First-principles data

Compound  Space group  Case  Theory  Remark  Result
NiCuAl  Imm2  (110) surface, 10.5 Å film  GGA-PBEsol  doubtful: it includes the strain energy of another functional's geometry  surface energy 1.66 J/m²
InGaMgO4  R3m  Sb substituting for Mg, 1 in 4  DFT-LDA  doubtful: it includes the strain energy of another functional's geometry  substitution energy 5.85 eV
monoclinic ordered PtGe0.5Si0.5  P21/m  (0 1 0) facet, 7.3 Å slab  revPBE  -  density of states within about 0.2 eV of the Fermi level 0.385 states/eV per atom
chalcopyrite BeSnAs2  -  (1 1 0) facet, 11.9 Å slab  GGA-PBEsol  -  ionization potential 4.90 eV